Calculated properties

V_O with 2 added H near the a-HfO2/a-In2O3 interface, 1.0 Å into the amorphous HfO2 from interface 1 by TASK (remark: one site in one model; the passivant doesn't stay bonded at the defect; the same calculation in HSE06 missed its lab check) -> E(+4/+2) − EV, with EV of amorphous In2O3 1.72 eV